Computed values

initially clean Si(100)-p(2×2) (asymmetric dimers) with 6.8 Br/nm² added, recoil ejection of Br from the surface, Br recoil perpendicular to and away from the surface, outermost site, 1 Br–Si surface bond, cell area 1.18 nm², 0 K
functional: PBEsol on r²SCAN geometries
remark: the same calculation in r2SCAN missed its lab check on differences between elements' cohesive energies
energy to remove a neutral Br atom to infinity without relaxation: 3.74 eV